Simulation summary

Crystal & System & Functional & Remark & Result & experiment \\
\hline
palladium(111) on barium germanate (001) & - & r²SCAN+rVV10 & - & shortest distance across 2.15 Å; interface dipole 1.93 eV & - \\
crystalline Mo3TiN4 in contact with amorphous alumina, with 2 O/nm² at the interface & - & r²SCAN & a learned potential made the glass & work function of the parted electrode 4.608 eV; unrelaxed work of separation 2.438 J/m² & - \\
crystalline V3Nb on amorphous ZrO2 with 7 O/nm² between them & - & r²SCAN with HSE06 band edges & a learned potential made the glass; doubtful & hole barrier 3.924 eV & - \\
Hg0.125Zn0.875Se0.3125Te0.6875–In0.8125Al0.1875P0.6875Sb0.3125 heterointerface grown on InP(110) & - & HSE06+SOC & this method failed a lab check: barrier for electrons & electron barrier from the first layer into the second -0.224 eV & - \\
P63/mmc Tc(10-11) on F-43m ZnS(110) & - & r²SCAN+rVV10 with HSE06 band edges & this method failed a lab check: a barrier's change between two metals on one substrate & electron barrier 0.80 eV; hole barrier 2.61 eV & - \\
monoclinic molybdenum dioxide (010) on BaMg2Sb2(0001) & - & r²SCAN+rVV10 & - & shortest distance across 1.97 Å; interface dipole 1.90 eV & - \\
Nb3Tl in contact with amorphous silica & - & r²SCAN & a learned potential made the glass & effective work function 4.038 eV; work function of the parted electrode 4.071 eV; unrelaxed work of separation 0.737 J/m² & - \\
cadmium(0001) deposited on B-ended aluminium diboride-type tantalum diboride (0001) & - & r²SCAN+rVV10 & - & work of separation 1.57 J/m²; contact angle 0 degrees; spacing 2.37 Å & - \\
platinum(001) deposited on boron nitride (0001) (layered boron nitride type) & - & r²SCAN+rVV10 & this method failed its lab check & work of separation 0.58 J/m²; work of adhesion (at most twice the metal's surface energy) 0.58 J/m²; contact angle 140 degrees & - \\
Fm-3m CoSi2(110) on Pnma PtSi(101) & - & r²SCAN+rVV10 & - & work of separation 3.26 J/m²; shortest distance across 2.25 Å; contact potential -0.09 eV & - \\
silicon(110) deposited on SiGe(110) & - & HSE & not checked against measurements & valence offset (film less substrate) -0.45 eV; conduction offset (film less substrate) -0.35 eV & the interface of Si with Si0.5Ge0.5: valence band offset = 360 meV (Si0.5Ge0.5's edge is the higher, film, strained, on unstrained Si (y = 0), error 60 meV, in situ x-ray photoemission), conduction band offset = 30 meV (Si0.5Ge0.5's edge is the higher, film, strained, on unstrained Si (y = 0), error 60 meV, in situ x-ray photoemission) \\
crystalline Ti3Nb in contact with amorphous alumina, with 4.5 O/nm² at the interface & - & r²SCAN & a learned potential made the glass & work function of the parted electrode 3.978 eV; unrelaxed work of separation 2.934 J/m² & - \\
InGaAs (In content 93.75%)–InGaSb (In content 12.5%) heterointerface grown on Al0.9375Ga0.0625Sb(110) & - & HSE06+SOC & - & electron barrier from the first layer into the second 0.863 eV; hole barrier from the first layer into the second -0.546 eV; calculated first layer's gap 0.099 eV; calculated second layer's gap 0.416 eV & - \\
zinc(0001) on ilmenite-type calcium stannate (0001) & - & r²SCAN+rVV10 & this method failed a lab check: work of separation & work of separation 0.51 J/m² & - \\
Co2FeAl(111) on calcium fluoride (111) & - & r²SCAN+rVV10 with HSE06 band edges & this method failed a lab check: a barrier's change between two metals on one substrate & electron barrier 2.23 eV; hole barrier 7.27 eV & - \\
Nb2Se3/gallium nitride (000-1) stack & - & r²SCAN & - & interface energy 1.40 J/m² & - \\
C_Si at the C49-TiSi2(010)/Si(001) interface & 1.69×10¹⁴ per cm² & HSE & another sort of site lies lower; a lone dopant may differ; an idealized interface; the same calculation in r2SCAN failed its lab check & electron barrier 0.58 eV; hole barrier 0.57 eV & - \\
interfacial P occupying an Ge-or-Si site in the NiSi0.5Ge0.5(010)/Si0.5Ge0.5(001) contact & 1.62×10¹⁴ per cm² & r²SCAN & an idealized interface; this method failed its lab check & electron barrier 0.52 eV; hole barrier 0.08 eV & - \\
Im-3m Ta(110) on Cmce P(010) & - & r²SCAN+rVV10 with HSE06 band edges & this method failed a lab check: a barrier's change between two metals on one substrate & electron barrier -0.05 eV; hole barrier 0.44 eV & - \\
niobium arsenide (001) on silver gallium selenide (110) & - & r²SCAN+rVV10 with HSE06 band edges & this method failed a lab check: a barrier's change between two metals on one substrate & electron barrier -0.03 eV; hole barrier 1.42 eV & - \\
RbNdSe2(0001) on Mg2NF(101) & - & r²SCAN+rVV10 & - & work of separation 0.27 J/m²; shortest distance across 2.80 Å; interface dipole -0.70 eV & - \\
NbPd3/aluminum nitride (0001) stack & - & r²SCAN with HSE06 band edges & this method failed its lab check & electron barrier 3.18 eV; hole barrier 2.43 eV & - \\
Fm-3m GdSb(100) on Cmc21 Sr2Nb2O7(010) & - & r²SCAN+rVV10 & - & shortest distance across 2.31 Å; interface dipole 0.25 eV & - \\
amorphous Al0.9Mg0.1O1.45 on 4H-SiC & - & r²SCAN with hybrid band edges & a learned potential made the glass; this method failed a lab check: barrier for electrons & electron barrier 0.76 eV & - \\